Calculated properties

| Crystal | Space group | System | Functional | Remark | Result |
|---|---|---|---|---|---|
| TlPt2Se3 | P-3m1 | - | r2SCAN+rVV10 | - | K0 42 GPa |
| InMg7Bi16O48 | Fmmm | - | r2SCAN | - | volume 12.9 Å³/atom |
| CuHg2GaTe4 | Pmn21 | - | the study of doping limits (r2SCAN, against HSE06's band edges) | - | E_CBM − E_pin for n-type doping 0.01 eV; p-type pinning energy relative to the VBM -0.02 eV; lower of the two doping limits, each measured into the gap from its band edge -0.02 eV |
| Ca3PdCu | P21/m | (101) surface | RPBE | - | hydrogen adsorption energy calculated with the RPBE functional -0.54 eV |
| WTi3C4 (01-18) surface | R-3m | slab: large | learned potential, on a structure that it relaxed and DFT didn't | - | hydrogen adsorption energy predicted by a machine-learning interatomic potential on a structure optimised by the potential rather than by DFT -0.23 eV; nitrogen adsorption energy predicted by a machine-learning interatomic potential on a structure optimised by the potential rather than by DFT 0.23 eV; MLIP-predicted adsorption energy difference (H minus N) at the MLIP-optimized geometry without DFT reoptimization -0.46 eV |
| Sn2ZnCdCu4S8 | C2 | - | HSE06 | - | E_f -0.56 eV per atom |
| InSbSe | R-3m | - | HSE06 | - | theoretical bandgap energy 0.00 eV |
| Nb2Te (001) surface | C2/m | - | RPBE | - | hydrogen adsorption energy calculated with the RPBE functional -0.20 eV; OH adsorption energy (RPBE) -0.33 eV; DFT-RPBE adsorption energy of atomic hydrogen minus that of OH 0.12 eV |
| Ni5B2 | C2/c | interstitial H atom (H_i) | r2SCAN | - | E_bind (single H interstitial) -0.03 eV; excess volume of the cell with one added H atom over the pristine cell 1.8 Å^3; net cell magnetic moment change ΔM for one added H atom 0.00 μ_B |
| ZrRb4Te4 | P42/nmc | - | r2SCAN+rVV10 | - | density 3.81 g/cm3; energy relative to competing phases -27 meV atom⁻¹; energy of cohesion 3.37 eV per atom |
| Ta2ZrC3 | C2/m | - | r2SCAN | - | density 11.60 g/cm3; energy relative to competing phases 0 meV atom⁻¹; energy of cohesion 8.23 eV per atom; DOS at EF 0.26 per eV per atom |
| Nb3Ni | Pm-3n | - | r2SCAN | - | shear modulus 84 GPa; Young's modulus E 219 GPa |
| ThMn2Co3 | P6/mmm | neutral Co vacancy, Co-rich | r2SCAN | - | formation enthalpy 1.77 eV |
| Y35BiMo6O72 | P1 | - | HSE06 | - | theoretical bandgap energy 2.75 eV |
| Cd8Te7S | F-43m | - | r2SCAN+rVV10 | - | magnetization M 0.00 μ_B/atom |
| Ti3Mn2O8 | P4332 | - | HSE06 | - | theoretical bandgap energy 3.67 eV |
| InNiGd | P-62m | - | r2SCAN | - | maximum local magnetic moment 7.15 μ_B; magnetization 1.42 T; modulus of the electron spin polarization P(EF) 4 %; energy change from FM to the most stable non-FM ordering 16 meV per magnetic atom |
| chalcopyrite BeGeP2 | - | - | an optimally tuned hybrid with spin-orbit coupling | - | theoretical bandgap energy 1.62 eV |
| SnMgAg2S4 | P-42m | - | r2SCAN | - | shear modulus 15 GPa; Young's modulus E 42 GPa |
| gold dioxide (AuO2) | P42/mnm | - | r2SCAN | - | E_f 0.11 eV per atom |
| FeCo5Al4 | P4/mmm | - | r2SCAN | - | E_f -0.46 eV per atom |
| Sm4BaSi3O12Se | P63 | - | r2SCAN | - | shear modulus 51 GPa; Young's modulus E 132 GPa |
| Rb4Ag12Al8Cl | Imm2 | no spin | r2SCAN | - | E_f -0.17 eV per atom |
| orthorhombic lithium indium diselenide (010) surface | - | - | r2SCAN+rVV10 | - | electron affinity Eea calculated with a semilocal XC functional 4.17 eV; semilocal ionization energy 6.34 eV |
| CoSi3P3 | P21 | - | r2SCAN+rVV10 | - | shear modulus 104 GPa; Young's modulus E 246 GPa |
| ErAl2Si2 | P-3m1 | - | PBEsol | 4f moments left out | magnetization M 0.00 μ_B/atom |
| CsCl-type iron rhodium | - | - | r2SCAN | - | theoretical bandgap energy 0.00 eV |
| SbAsS3 | Pnma | - | r2SCAN+rVV10 | - | K0 28 GPa |
| Tl9SbTe6 | I4 | - | HSE06 | - | theoretical smallest valence-to-conduction band separation at the same k-point 0.94 eV; theoretical band gap with SOC 0.51 eV |
| In3Te2 | R-3m | interstitial Ar | r2SCAN+rVV10 | - | net cell magnetic moment change ΔM for one added Ar atom 0.00 μ_B |
| thiospinel Rh2NiS4 (311) surface | - | - | r2SCAN | - | surface formation energy 1.01 J/m² |
| n = 2 Ruddlesden–Popper Ti2Sr3O7 | - | - | a search for surface states (r2SCAN) | - | theoretical energy depth to which empty surface states extend into the bandgap 0.05 eV; theoretical extent of occupied surface states into the band gap 0.00 eV; theoretical total extent of surface states into the band gap 0.05 eV |